Calculations on NH4LuP2O7 (P21/c) with r2SCAN yield a mean Bader basin volume (N) of 16.1 Å³, a mean Bader basin volume (H) of 2.7 Å³, a mean Bader basin volume (Lu) of 12.0 Å³, a mean Bader basin volume (P) of 2.8 Å³ and a mean Bader basin volume (O) of 17.2 Å³. With r2SCAN+rVV10, we obtain for tetragonal Sc₅SbTe₄ (I4/m) an electrons per atom (filled shells, Sc 3d) of 2.0, a band centre from the Fermi level (filled shells, Sc 3d) of -2.82 eV, an electrons per atom (filled shells, Sb 5s) of 1.6, a band centre from the Fermi level (filled shells, Sb 5s) of -10.30 eV, an electrons per atom (filled shells, Sb 5p) of 4.1 and a band centre from the Fermi level (filled shells, Sb 5p) of -3.29 eV.